{"compound": "Tl2MgNiAl10F36", "space_group": "P-1", "system": "temperature: 300", "method": "r2SCAN", "four-phonon contribution to the total scattering rate of heat-carrying phonons at 300 K (BTE, r2SCAN) [%]": 10.1, "phonon mean free path at 50% cumulative lattice thermal conductivity at 300 K (BTE, r2SCAN) [nm]": 2.6}